First-principles data

CH2CC* on Al/Ru-terminated RuAl(110) / RPBE//rev-vdW-DF2 (remark: the same calculation in rev-vdW-DF2 missed its lab check) / ΔE_form (ref. CH4(g) and H2(g)) 4.43 eV